Simulation summary

Formula, Space group, Theory, Result
YMn₄Cu₂Ge₂, "I4/mmm, tetragonal", r2SCAN+rVV10, total magnetic moment per atom 0.0 μ_B/atom
Sr₂NF, "Fd-3m, cubic", r2SCAN, optical dielectric constant calculated with r2SCAN 4.29